Computed values

Formula	Symmetry	System	Theory	Remark	Result
cubic ordered Mg$_{0.25}$Zn$_{0.75}$Se	#215	samarium-for-zinc substitution, in the growth regime where the defect forms most readily	r²SCAN with HSE06 band edges	-	formation energy with Fermi level at valence band top (charge +1) -0.29 eV; formation energy with Fermi level at valence band top (charge 0) 2.31 eV; formation energy with Fermi level at valence band top (charge -1) 5.57 eV
tetragonal ordered CdTe$_{0.5}$Se$_{0.5}$	#122	samarium-for-cadmium substitution	r²SCAN+rVV10 with HSE06 band edges	4f levels left out	transition level above valence band (+1/0) 1.45 eV; transition level below conduction band (+1/0) 0.01 eV
tetragonal Li$_{4}$NbO$_{4}$ (110)	#87	terminated by Li over O	DFT-r2SCAN	-	outer atoms move out from slab middle (Li) -0.22 Å
trigonal BaSi$_{4}$O$_{9}$	#150	interstitial silicon	DFT-HSE06	further charges may be stable	transition level above valence band (+4/+2) 3.90 eV; transition level below conduction band (+4/+2) 2.55 eV; transition level above valence band (+2/0) 4.30 eV; transition level below conduction band (+2/0) 2.16 eV; transition level above valence band (0/-1) 4.98 eV; transition level below conduction band (0/-1) 1.48 eV
LaNiBN	P4/nmm	(100) surface, ending in LaNiBN over LaNiBN	DFT-r2SCAN	-	tensile surface stress averaged over directions 1.4 N/m
tetragonal Sr$_{4}$In$_{2}$N (101)	#141	terminated by Sr over SrN, Sr and In	DFT-r2SCAN	-	work function 2.43 eV
rhombohedral ZnCr$_{3}$(SO$_{4}$)$_{6}$	#146	-	DFT-r2SCAN	-	net moment 0.24 μB/atom
tetragonal La$_{4}$HfN$_{5}$ (110)	#79	terminated by N over La	DFT-r2SCAN	-	work function 1.56 eV